Computed values

compound & system & method & remark & transition level below conduction band (+2/0) [eV] & transition level above valence band (+2/0) [eV] \\
\hline
peroxide defect formed by hole self-trapping (charge state +2) in amorphous In-Ga-Zn-O (In:Ga:Zn = 3:2:1) & on atoms within a few Å of an O site at the top of the valence band, originally bonded to Zn at 1.90 Å, Ga at 1.90 Å, Zn at 1.97 Å, In at 2.18 Å & DFT-r2SCAN & a learned potential made the glass; not checked against measurements, and a related check on crystals missed; one site in one model; the holes would rather be in the valence band & 1.36 & -0.07 \\